Calculated properties

formula & space group & system & theory & remark & result \\
\hline
indium gallium zinc oxide InGaZnO4 & P2/m & Ca at an interstitial site, with its cations ordered, in the lowest form on its migration path & GGA-PBEsol & a rival form or path lies close; not checked against measurements & relaxation volume (charge state +2, electron reservoir at the VBM) 28.0 Å3; relaxation volume in charge state +2 with the Fermi level at the conduction band minimum 34.7 Å3 \\
Mo & Im-3m & substitutional Re dopant & GGA-PBEsol & this method missed its lab check & V_rel -0.8 Å3; dE_f/dε for biaxial strain in the (110) plane, tension positive 15 meV/%; formation energy change per unit tensile strain under [100] uniaxial stress 7 meV/% \\
monoclinic ZrO2 & P2_1/c & substitutional Cl on the O site paired with an O self-interstitial, in its lowest form at each charge & HSE & not checked against measurements & relaxation volume (charge state -1, electron reservoir at the VBM) 7.1 Å3; relaxation volume in charge state -1 with the Fermi level at the conduction band minimum 7.7 Å3; formation energy shift per percent of tensile biaxial (001) strain, q = -1, at E_F = E_V -147 meV/%; strain coefficient of the formation energy for uniaxial stress along [100], tension positive, charge state q = -1, E_F = VBM -16 meV/% \\
RuSi & Pm-3m & H trapped at a vacancy of Ru, H next to 1 Ru and 4 Si & r²SCAN & rough, from a coarse k-mesh & V_rel -2.3 Å3 \\